Calculated properties

Task: estimate the mTASK result for monoclinic Ag$_3$Cs$_2$H$_5$ in C2/m.
Answer: mean electron mass 0.88 m_e